Computed values

With r2SCAN meta-GGA, we obtain for tetragonal GaGe2Sc (P4/mmm) a stiffness coefficient c11 of 116 GPa, a stiffness coefficient c12 of 70.7 GPa, a stiffness coefficient c13 of 67.7 GPa, a stiffness coefficient c33 of 123 GPa, a stiffness coefficient c44 of 36.7 GPa and a stiffness coefficient c66 of 33.4 GPa.
Calculations on monoclinic CsK2NpO4 (C2/m) with r²SCAN shifted to the HSE06 gap yield a zero-frequency electronic refractive index of 1.81, an electronic dielectric constant of 3.27, a refractive index at a wavelength of 589 nm of 1.86, a birefringence Δn at long wavelengths of 0.170, an optical birefringence at 589 nm of 0.246 and a νd of 15.
With r2SCAN meta-GGA, we obtain for monoclinic CFe2Pr2Si2 (C2/m) a modulus of elasticity in shear of 59.9 GPa, a Young's modulus (Y) of 146 GPa, a transverse contraction ratio of 0.22, a ρ of 6.23 g/cm^3, a bulk modulus under hydrostatic loading of 84.5 GPa and a universal elastic anisotropy index of 1.2.
Calculations on rhombohedral CaHfZn17 (R3m) with r2SCAN meta-GGA yield a Ca 3d PDOS at EF (states/eV/Ca atom) of 0.56, a Hf 5d PDOS at EF (states/eV/Hf atom) of 0.82 and a Zn 3d PDOS at EF (states/eV/Zn atom) of 0.006.
Calculations on orthorhombic Pt2TaV (Cmmm) with r2SCAN meta-GGA yield a mean Bader effective charge QB of Ta of 1.23 e, a mean Bader effective charge QB of V of 1.09 e and a mean Bader effective charge QB of Pt of -1.16 e.
Calculations on orthorhombic MoV6W5 (Immm) with r2SCAN meta-GGA yield a modulus of elasticity in shear of 61.7 GPa, a Young's modulus (Y) of 171 GPa, a transverse contraction ratio of 0.39, a ρ of 12.7 g/cm^3, a bulk modulus under hydrostatic loading of 254 GPa and a universal elastic anisotropy index of 0.90.
With r2SCAN meta-GGA, we obtain for YAg2SnSe4 (P2/m) a Se 4p PDOS per atom integrated over occupied states of 4.7 and a centre of gravity of the occupied Se 4p states with respect to the Fermi energy of -3.03 eV.
With r²SCAN+rVV10, we obtain for monoclinic C3H16As2N2O8 (C2/c) a NN H–O separation of 1.01 angstrom, a NN H–N separation of 1.03 angstrom, a NN C–H separation of 1.09 angstrom and a NN As–O separation of 1.65 angstrom.
Calculations on monoclinic CuRbTe3Zr (P21/m) with r²SCAN+rVV10 yield an occupied Te 5s band center relative to the valence band maximum of -11.32 eV, a Te 5p PDOS per atom integrated over occupied states of 4.7 and an occupied Te 5p band center relative to the valence band maximum of -2.87 eV.
With r2SCAN meta-GGA, we obtain for tetragonal CoRhScTi (P4mm) a Vzz at the Sc nucleus of -1.26 ×10²¹ V/m², a Sc-site field-gradient asymmetry parameter of 0.00, a magnitude of e²qQ/h at the Sc site of 6.68 MHz, a highest Sc NQR frequency of 1.43 MHz, a Vzz at the Ti nucleus of 0.23 ×10²¹ V/m² and a Ti-site field-gradient asymmetry parameter of 0.00.
Calculations on green phase Lu-211 with r²SCAN with spin–orbit coupling yield an orbital moment μL of Cu for b-axis magnetisation of 0.025 μB and an orbital moment per Cu atom (M ∥ a) of 0.035 μB.
Calculations on hexagonal CoGa3Sn2Y3 (P-62m) with r2SCAN meta-GGA yield a Vzz at the Y nucleus of -0.92 ×10²¹ V/m², an Y-site field-gradient asymmetry parameter of 0.84, a Vzz at the Co nucleus of 4.91 ×10²¹ V/m², a Co-site field-gradient asymmetry parameter of 0.00, a magnitude of e²qQ/h at the Co site of 49.8 MHz and a highest Co NQR frequency of 10.7 MHz.
Calculations on orthorhombic F8Na2TlY (Pmmm) with r2SCAN meta-GGA yield a ΔHf of -3.18 eV per atom.
With r2SCAN meta-GGA, we obtain for tetragonal AuGa2Ti3 (P4/mmm) a magnetization M of 0.00 Bohr magnetons per atom.
With r2SCAN meta-GGA, we obtain for Rh2TiAl (Fm-3m) a CIELAB lightness L* of 72, a redness (a*) of 6, a b* coordinate in CIELAB colour space of -1 and a CIE 1976 a,b chroma of 6.
With r²SCAN shifted to the HSE06 gap, we obtain for monoclinic CuMg5O6 (C2/m) a zero-frequency electronic refractive index of 1.74, an electronic dielectric constant of 3.04, a refractive index at a wavelength of 589 nm of 1.77, a birefringence Δn at long wavelengths of 0.085, an optical birefringence at 589 nm of 0.101 and a νd of 41.
With r2SCAN meta-GGA, we obtain for orthorhombic Ga4PdPtSc2 (Amm2) an interband ε2 at 3 eV of 12 and an interband ε2 at 5 eV of 8.9.
Calculations on ZrCuZn (P-62m) with r2SCAN meta-GGA yield a plasma frequency of 3.05 eV, a vF,rms of 2.90 ×10⁵ m/s, a ρλ of 16.1 ×10⁻¹⁶ Ω m², a smallest intraband plasma frequency of 1.84 eV, a max. plasma freq. of 4.59 eV and a ρ0λ along the best axis of 7.09 ×10⁻¹⁶ Ω m².
With r²SCAN+rVV10, we obtain for trigonal CaCl9Hg2Rb3 (P-3m1) a ΔHf of -1.82 eV per atom.
Calculations on tetragonal SiTa4Zn (P4/mcc) with r2SCAN meta-GGA yield a CIELAB lightness L* of 78, a redness (a*) of -2, a b* coordinate in CIELAB colour space of 2 and a CIE 1976 a,b chroma of 3.
Calculations on tetragonal Au8Cu4Y (I4/mmm) with r2SCAN meta-GGA yield a Vzz at the Y nucleus of 1.36 ×10²¹ V/m², an Y-site field-gradient asymmetry parameter of 0.00, a Vzz at the Cu nucleus of 2.39 ×10²¹ V/m², a Cu-site field-gradient asymmetry parameter of 0.69, a magnitude of e²qQ/h at the Cu site of 12.7 MHz and a highest Cu NQR frequency of 6.84 MHz.
With r2SCAN meta-GGA, we obtain for hexagonal MgThZn4 (P6/mmm) a Th 6d PDOS per atom integrated over occupied states of 3.9, a centre of gravity of the occupied Th 6d states with respect to the Fermi energy of -1.75 eV, a Th 5f PDOS per atom integrated over occupied states of 0.4, a centre of gravity of the occupied Th 5f states with respect to the Fermi energy of -1.34 eV, a Zn 3d PDOS per atom integrated over occupied states of 10 and a centre of gravity of the occupied Zn 3d states with respect to the Fermi energy of -7.34 eV.
With r2SCAN meta-GGA, we obtain for tetragonal Ga4InLa2Pd3 (P-4m2) a NN Pd–Ga separation of 2.48 angstrom, a NN In–Ga separation of 2.69 angstrom and a NN La–Ga separation of 3.32 angstrom.
With r²SCAN+rVV10, we obtain for monoclinic AgPuRbS3 (P21/m) an E_above_hull of 42 meV/atom, a crystal binding energy relative to isolated atoms of 4.20 eV per atom, a ρ of 5.55 g/cm^3 and a formation energy per atom including spin-orbit coupling of -1.384 eV per atom.